Calculated properties

| Crystal | Case | Method | Remark | Result |
|---|---|---|---|---|
| wurtzite AlN with Er on 8.33% of the cation sites | stress-free, one quasi-random Al44Er4N48 cell, single domain | DFT-LDA | not checked against measurements | piezoelectric tensor component e33 1.84 C/m²; piezoelectric tensor component e31 -0.71 C/m²; piezoelectric tensor component e15 -0.36 C/m²; e31,f -1.43 C/m² |
| Ca-doped wurtzite ZnO with Ca on 33.3% of cation sites | no applied stress, one SQS realization with cell contents Zn₃₂Ca₁₆O₄₈, uniformly poled (one domain) | r2SCAN+rVV10 | not checked against measurements | piezoelectric tensor component e33 1.89 C/m²; piezoelectric tensor component e31 -0.67 C/m²; piezoelectric tensor component e15 -0.42 C/m²; e31,f -2.25 C/m² |
| wurtzite AlN with Lu on 33.3% of the cation sites | (0001) film at -2% biaxial strain, one quasi-random Al32Lu16N48 cell, single domain | DFT-LDA | not checked against measurements | piezoelectric tensor component e33 1.71 C/m²; piezoelectric tensor component e31 -0.76 C/m²; piezoelectric tensor component e15 -0.49 C/m²; e31,f -1.66 C/m² |
| Ca-doped polar orthorhombic (Pca2_1) ZrO₂ with Ca on 3.12% of cation sites, compensating vacancies on 1.56% and uncompensated vacancies on 3.12% of the O sites | σ = 0, Zr₃₁CaO₆₁ SQS (one configuration), monodomain, direction 1 = longest axis, direction 3 = +P defined from the fluorite structure | DFT-LDA | not checked against measurements | piezoelectric tensor component e33 -2.16 C/m²; piezoelectric tensor component e31 -0.50 C/m²; piezoelectric tensor component e32 -1.59 C/m²; piezoelectric tensor component e15 -0.02 C/m²; piezoelectric tensor component e24 0.76 C/m² |
| wz-Zn₀.₆₇Mg₀.₃₃O with Y and compensating vacancies on 4.17% and 2.08% of the cation lattice sites, respectively | no applied stress, one SQS realization with cell contents Zn₂₉Mg₁₆Y₂O₄₈, uniformly poled (one domain) | DFT (PBEsol) | not checked against measurements | piezoelectric tensor component e33 1.61 C/m²; piezoelectric tensor component e31 -0.54 C/m²; piezoelectric tensor component e15 -0.39 C/m²; e31,f -1.51 C/m² |
| vacancy-compensated Y-doped Pca2₁ ZrO₂, Y on 6.25% of cation sites and vacancies on 1.56% of O sites | single-domain (001) epitaxial film at -2% in-plane biaxial strain, single Zr₃₀Y₂O₆₃ SQS, 1 ∥ long axis, 3 ∥ polarization defined relative to the fluorite phase | DFT-LDA | not checked against measurements; functionals disagree widely | piezoelectric tensor component e33 -1.14 C/m² |
| wurtzite GaN with In on 8.33% of the cation sites | (0001) film at +2% biaxial strain, one quasi-random Ga44In4N48 cell, single domain | DFT (PBEsol) | not checked against measurements | piezoelectric tensor component e33 1.03 C/m²; piezoelectric tensor component e31 -0.25 C/m²; piezoelectric tensor component e15 -0.20 C/m²; e31,f -0.53 C/m² |
| Li-Ti co-doped wurtzite GaN with 4.17% Li and 8.33% Ti on the cation sites | no applied stress, one SQS realization with cell contents Ga₄₂Ti₄Li₂N₄₈, uniformly poled (one domain) | DFT (PBEsol) | not checked against measurements | piezoelectric tensor component e33 0.81 C/m²; piezoelectric tensor component e31 -0.39 C/m²; piezoelectric tensor component e15 -0.25 C/m²; e31,f -0.63 C/m² |
| polar orthorhombic (Pca21) Hf0.75Zr0.25O2 with uncompensated vacancies on 6.25% of the O sites | stress-free, one quasi-random Hf24Zr8O60 cell, single domain, axis 1 the long one and 3 along the polarization as counted from fluorite | DFT (PBEsol) | not checked against measurements | piezoelectric tensor component e33 -1.77 C/m²; piezoelectric tensor component e31 -1.12 C/m²; piezoelectric tensor component e32 -1.35 C/m²; piezoelectric tensor component e15 -0.10 C/m²; piezoelectric tensor component e24 0.67 C/m² |
| wurtzite AlN with 8.33% Zn on the cation sublattice and 8.33% O on the anion sublattice | no applied stress, one SQS realization with cell contents Al₄₄Zn₄N₄₄O₄, uniformly poled (one domain) | DFT-LDA | not checked against measurements | piezoelectric tensor component e33 1.58 C/m²; piezoelectric tensor component e31 -0.61 C/m²; piezoelectric tensor component e15 -0.36 C/m²; e31,f -1.10 C/m² |
| vacancy-compensated Mg-doped Pca2₁ Hf₀.₅Zr₀.₅O₂, Mg on 6.25% of cation sites and vacancies on 3.12% of O sites | single-domain (001) epitaxial film at +2% in-plane biaxial strain, single Hf₁₅Zr₁₅Mg₂O₆₂ SQS, 1 ∥ long axis, 3 ∥ polarization defined relative to the fluorite phase | DFT-LDA | not checked against measurements | piezoelectric tensor component e33 -1.45 C/m²; piezoelectric tensor component e31 -1.30 C/m²; piezoelectric tensor component e32 -1.23 C/m²; piezoelectric tensor component e15 -0.15 C/m²; piezoelectric tensor component e24 0.62 C/m² |
| vacancy-compensated Y-doped Pca2₁ HfO₂, Y on 12.5% of cation sites and vacancies on 3.12% of O sites | σ = 0, Hf₂₈Y₄O₆₂ SQS (one configuration), monodomain, direction 1 = longest axis, direction 3 = +P defined from the fluorite structure | DFT-LDA | not checked against measurements | piezoelectric tensor component e33 -0.77 C/m²; piezoelectric tensor component e31 0.34 C/m²; piezoelectric tensor component e32 -0.96 C/m²; piezoelectric tensor component e15 0.34 C/m²; piezoelectric tensor component e24 0.80 C/m² |
| wurtzite AlN with Zn on 16.7% of the cation sites and Si on 16.7% of the cation sites | (0001) film at -2% biaxial strain, one quasi-random Al32Zn8Si8N48 cell, single domain | DFT-LDA | not checked against measurements | piezoelectric tensor component e33 1.01 C/m²; piezoelectric tensor component e31 -0.72 C/m²; piezoelectric tensor component e15 -0.50 C/m²; e31,f -1.00 C/m² |
| vacancy-compensated Fe-doped Pca2₁ ZrO₂, Fe on 18.8% of cation sites and vacancies on 4.69% of O sites | σ = 0, Zr₂₆Fe₆O₆₁ SQS (one configuration), monodomain, direction 1 = longest axis, direction 3 = +P defined from the fluorite structure | r2SCAN meta-GGA | not checked against measurements | piezoelectric tensor component e33 -2.51 C/m²; piezoelectric tensor component e31 -2.62 C/m²; piezoelectric tensor component e32 -2.33 C/m²; piezoelectric tensor component e15 -0.39 C/m²; piezoelectric tensor component e24 0.54 C/m² |
| polar orthorhombic (Pca21) ZrO2 with Lu on 12.5% of the cation sites and Ta on 12.5% of the cation sites | stress-free, one quasi-random Zr24Lu4Ta4O64 cell, single domain, axis 1 the long one and 3 along the polarization as counted from fluorite | DFT (PBEsol) | not checked against measurements | piezoelectric tensor component e33 -1.53 C/m²; piezoelectric tensor component e31 -1.77 C/m²; piezoelectric tensor component e32 -1.68 C/m²; piezoelectric tensor component e15 -0.28 C/m²; piezoelectric tensor component e24 0.78 C/m² |
| vacancy-compensated Bi-doped Pca2₁ Hf₀.₅Zr₀.₅O₂, Bi on 12.5% of cation sites and vacancies on 3.12% of O sites | σ = 0, Hf₁₄Zr₁₄Bi₄O₆₂ SQS (one configuration), monodomain, direction 1 = longest axis, direction 3 = +P defined from the fluorite structure | r2SCAN meta-GGA | not checked against measurements | piezoelectric tensor component e33 -1.54 C/m²; piezoelectric tensor component e31 -2.05 C/m²; piezoelectric tensor component e32 -1.74 C/m²; piezoelectric tensor component e15 -0.47 C/m²; piezoelectric tensor component e24 0.62 C/m² |